[DFT-r2SCAN] stannite-type ZnCu2GeTe4, Zn-site Zr, 1 in 4: substitution energy E_sub = 0.01 eV